First-principles data

- α-cristobalite SiO2(101) with 4.9 Q3 silanols (single Si-OH) per nm², reaction O-H* + BBr3 → O-BBr2* + HBr (first ligand exchange), surface supercell of 1.63 nm²: rev-vdW-DF2//r²SCAN+rVV10 (remark: r2SCAN+rVV10 missed its lab check on barriers) activation barrier from the adsorbed state 0.29 eV, saddle-point energy relative to the separated reactants -0.39 eV, reverse activation energy from the adsorbed products 0.65 eV, energetic span of the reaction path, desorption included (largest rise from any state to a later one) 0.38 eV
- Si(100)-(2×1), with one Cl on each dimer atom, reaction Cl* + SiH4 → H* + SiH3Cl, 1.18 nm² cell: ωB97M-V//r²SCAN+rVV10 (remark: r2SCAN+rVV10 missed its lab check on barriers) Ea from the adsorbed state 1.65 eV, ETS − E(separated reactants) 1.50 eV